{"formula": "orthorhombic Mn3FePd3Ni", "sg": "Imm2, #44", "case": "+1.5% uniaxial strain along [100]", "xc": "DFT-PBEsol", "remark": "not the ground state", "magnetic moment per atom [μB/atom]": 2.03}
{"formula": "orthorhombic barium metatitanate", "sg": "C222_1, #20", "case": "+2.4% biaxial strain in the (001) plane, other dimensions held", "measured": "BaTiO3 (P4mm): electron mass = 6.5 m_e (n-type)", "xc": "DFT-PBEsol", "average electron effective mass [mₑ]": 0.78}
{"formula": "WMoTe4", "sg": "P-6m2", "xc": "rev-vdW-DF2", "cell parameter a [Å]": 3.535, "c-axis lattice parameter [Å]": 14.09, "crystal density [g/cm^3]": 8.607, "mean distance to the closest neighbouring atom [Å]": 2.734}
{"formula": "orthorhombic MnFe2Co2Ni7", "sg": "Amm2, #38", "case": "-3.6% biaxial strain in the (001) plane", "xc": "DFT-PBE", "DOS within ~0.4 eV of EF [states/eV per atom]": 0.814, "spin polarisation near the Fermi level [%]": -27.32, "largest atomic spin magnetic moment [μ_B]": 3.205}
{"formula": "monoclinic Sc5AlN6", "sg": "C2/m, #12", "case": "-1.5% biaxial strain in the (001) plane", "xc": "DFT-PBEsol", "distance from nitrogen to the furthest atom in its first coordination sphere [Å]": 2.255, "lattice strain Δd/d0 of the (001) planes [%]": 0.968}
{"formula": "monoclinic CdSn5O6", "sg": "Cm, #8", "xc": "DFT (LDA)", "remark": "without LO-TO splitting", "highest optical phonon frequency at Γ [cm⁻¹]": 551}
{"formula": "orthorhombic barium dichloride", "measured": "refractive index = 1.73 (α, at 589 nm)", "xc": "PBE+D3(BJ)", "frequency of the lowest Γ-point optical mode (negative values denote imaginary frequencies) [cm⁻¹]": 34.37, "relative permittivity εr (electronic contribution, averaged over directions)": 3.268, "mean long-wavelength refractive index": 1.808}
{"formula": "rhombohedral Pb3Sn3WO12", "sg": "R3, #146", "xc": "CHGNet 0.3.0 (machine-learned potential)", "bulk modulus B0 [GPa]": 93}
{"formula": "InGa2P2Sb", "sg": "Imm2", "xc": "PET-OMat-S (machine-learned potential)", "remark": "without LO-TO splitting", "highest optical phonon frequency at Γ [cm⁻¹]": 337}
{"formula": "monoclinic Y4BiAsO4", "sg": "C2/m, #12", "case": "-4.5% uniaxial strain along [010]", "xc": "MACE-MPA-0 (machine-learned potential)", "V/N [Å^3/atom]": 19.3}
{"formula": "trigonal GeCSi2O8", "sg": "P3, #143", "case": "at 10 GPa", "xc": "DFT-r2SCAN", "theoretical VBM–CBM gap [eV]": 5.04}
{"formula": "monoclinic HfO2", "sg": "P21/c", "measured": "band gap = 5.8 eV (monoclinic)", "xc": "DFT-HSE06", "theoretical VBM–CBM gap [eV]": 5.64}